Calculated properties

Crystal & Method & TS O···H distance (bond cleavage) [Å] & Modulus of the imaginary harmonic frequency of the transition structure on a rigid slab [cm-1] & q_ads(TS), net Bader charge [e] & Change in forward activation energy on including zero-point energy [eV] \\
\hline
MoO(OH)F2(a) → MoO2F2(a) + H(a) on the Mo(110) facet & rev-vdW-DF2 & 1.28 & 1459 & -1.88 & -0.19 \\